Simulation summary

## B solute at the bcc W Σ7 (321)[-111] STGB, interstitial solute, areal density 1.06 nm⁻²
r2SCAN meta-GGA results
d_min(B-W): 2.17 Å
B solute Bader net charge: -1.08 e
change in grain boundary normal expansion with respect to the clean boundary: 0.05 Å